Q: What does PBE give for W2MoReS8 [Pmm2] (+0.75% biaxial strain parallel to (010))?
A: The average DOS within approximately ±0.4 eV of the Fermi level is 0.234 states/eV per atom.

Task: estimate the rev-vdW-DF2 result for Co6ZrVGe5 [P-6m2].
Answer: average DOS within approximately ±0.4 eV of the Fermi level 0.781 states/eV per atom

Task: estimate the r2SCAN result for WSiC2 [Pm] (+1.5% uniaxial deformation along [010], cell otherwise fixed).
Answer: average DOS within approximately ±0.4 eV of the Fermi level 0.320 states/eV per atom, E_strained − E_unstrained 3.112 meV atom⁻¹ and uniaxial stress (tension positive) 5.925 GPa

Task: estimate the PBEsol result for LiScN2Br2 [P2_1/c].
Answer: average DOS within approximately ±0.4 eV of the Fermi level 0.344 states/eV per atom

Task: estimate the PBE result for MnAuNiIn [P-43m].
Answer: average DOS within approximately ±0.4 eV of the Fermi level 0.474 states/eV per atom, spin polarization near the Fermi level -6.71 % and maximum site-projected spin moment 3.533 μB

Q: What does r2SCAN give for molybdenum monocarbide (MoC) [P3m1] (ε_biax = +3% in the (0001) plane, all other strains zero) (remark: doubtful: the average over energy may be far from the value at the Fermi level itself, and can even change the other way)?
A: The average DOS within approximately ±0.4 eV of the Fermi level is 0.432 states/eV per atom.

Q: What does r2SCAN give for ZrAl5C6 [C2/m] (+1.5% shear deformation between [010] and [001])?
A: The average DOS within approximately ±0.4 eV of the Fermi level is 0.501 states/eV per atom, the E_strained − E_unstrained is 0.453 meV atom⁻¹ and the shear stress τ is 0.925 GPa.

Task: estimate the PBE result for TiTa2Co9 [P4/mmm] (under an applied pressure of 5 GPa).
Answer: average DOS within approximately ±0.4 eV of the Fermi level 1.050 states/eV per atom

Task: estimate the r2SCAN result for Hf2ZrSnS8 [R3m].
Answer: average DOS within approximately ±0.4 eV of the Fermi level 0.304 states/eV per atom

Task: estimate the TPSS result for Al3B3N4Sb2 [P3m1].
Answer: average DOS within approximately ±0.4 eV of the Fermi level 0.151 states/eV per atom

Q: What does rSCAN give for Pd2Ni6Ge7Si [Pm] (+1% biaxial strain in the (001) plane, other dimensions held)?
A: The average DOS within approximately ±0.4 eV of the Fermi level is 0.298 states/eV per atom.

Task: estimate the WC result for NbMo [Cmmm].
Answer: average DOS within approximately ±0.4 eV of the Fermi level 0.662 states/eV per atom

Task: estimate the SCAN result for CuAu-I-type IrMn (+2.4% biaxial strain parallel to (110)).
Answer: average DOS within approximately ±0.4 eV of the Fermi level 1.116 states/eV per atom and maximum site-projected spin moment 3.355 μB

Task: estimate the LDA result for Ti3MoSi2C6 [C2] (-2% biaxial strain parallel to (001)).
Answer: average DOS within approximately ±0.4 eV of the Fermi level 0.432 states/eV per atom

Q: What does AM05 give for Hf5C5O2 [C2/m] (in the unit cell of Hf5N5O2)?
A: The average DOS within approximately ±0.4 eV of the Fermi level is 0.221 states/eV per atom.

Task: estimate the PBE result for monoclinic cobalt diantimonide [P2_1/c] (+1% biaxial strain parallel to (001)).
Answer: average DOS within approximately ±0.4 eV of the Fermi level 0.274 states/eV per atom

Q: What does r2SCAN give for Mo3Al8 [C2/m] (uniaxially strained by -3% along [010])?
A: The average DOS within approximately ±0.4 eV of the Fermi level is 0.197 states/eV per atom, the E_strained − E_unstrained is 9.204 meV atom⁻¹ and the uniaxial stress (tension positive) is -6.530 GPa.

Q: What does PBEsol give for Ga6SbBi5 [Cm] (remark: doubtful)?
A: The average DOS within approximately ±0.4 eV of the Fermi level is 0.093 states/eV per atom.

Q: What does PBEsol give for trizinc diantimonide (Zn3Sb2) [P4_2/nmc]?
A: The average DOS within approximately ±0.4 eV of the Fermi level is 0.149 states/eV per atom.

Q: What does PBEsol give for Ba3TaTi2O9 [Cmmm] (-1% uniaxial strain along [001]) (remark: doubtful)?
A: The average DOS within approximately ±0.4 eV of the Fermi level is 0.189 states/eV per atom.

Task: estimate the PBE result for BaMgB8 [Pmn21] (on the lattice of CaMgB8).
Answer: average DOS within approximately ±0.4 eV of the Fermi level 0.063 states/eV per atom

Q: What does LDA give for In2PI [P3m1] (under an applied pressure of 6 GPa)?
A: The average DOS within approximately ±0.4 eV of the Fermi level is 0.250 states/eV per atom.

Q: What does PBE give for Au5Cu3Sn8 [C2/m] (-1.5% biaxial strain parallel to (001))?
A: The average DOS within approximately ±0.4 eV of the Fermi level is 0.368 states/eV per atom, the E_strained − E_unstrained is 3.309 meV atom⁻¹ and the average in-plane normal stress (+ tensile, − compressive) is -1.549 GPa.

Q: What does PBEsol give for nickel (Ni) [Fm-3m] (ferromagnetic configuration)?
A: The average DOS within approximately ±0.4 eV of the Fermi level is 1.498 states/eV per atom, the spin polarization near the Fermi level is -67.87 % and the maximum site-projected spin moment is 0.659 μB.
In experiments on Ni (fcc, Fm-3m), the ordered moment is 0.6 μB (for Ni, 0 K, neutron diffraction).